Calculated properties

the transition state in the aqueous cleavage of the Zr-O bond of Zr(OH)3-OZr(OH)3 (a cluster model of ZrO2) by acid hydrolysis with H3O⁺, 1 further explicit water, etchant at 1 mol/L, hydrolysis; at this point: Zr-O breaks
functional: B3LYP-D4/C-PCM
interatomic distance r(Zr-O) for the bond to the departing group: 3.061 angstrom
magnitude of the imaginary vibrational frequency: 106 cm-1

the third intermediate in the aqueous cleavage of the Zr-O bond of Zr(OH)3-OZr(OH)3 (a cluster model of ZrO2) by H3PO4, no further explicit waters, etchant at 1 mol/L, a path on which the metal first binds the new group; at this point: with the bond whole and a new group other than water on the metal
functional: B3LYP-D4/C-PCM
interatomic distance r(Zr-O) for the bond to the departing group: 2.293 angstrom

second transition state of Zr-O bond breaking during aqueous etching of ZrO2 with H3PO4 (modeled by the Zr(OH)3-OZr(OH)3 cluster), 4 further explicit waters, etchant at 1 mol/L, a path on which the metal first binds the new group; at this point: H transfer
functional: B3LYP-D4/C-PCM
interatomic distance r(Zr-O) for the bond to the departing group: 2.320 angstrom
magnitude of the imaginary vibrational frequency: 774 cm-1